When CdBe3S3Se [R3m, rhombohedral] is calculated with HSE03, the calculated E_g is 1.45 eV. When a (001) slab of GeSb [Fm-3m, cubic] (5.7 Å thick layer) is calculated with PBE (remark: doubtful: it includes the strain energy of another functional's geometry), the surface energy γ is 0.09 J/m². We ran r2SCAN on a nanosheet of MoWTe4 [Pmma, orthorhombic] (1 monolayer) and found that its valence band maximum below the vacuum level is 4.90 eV. When the (110) surface of YScN2 [P4/mmm] (21.3 Å film) is calculated with r2SCAN (remark: doubtful: it includes the strain energy of another functional's geometry), the surface energy γ is 1.08 J/m².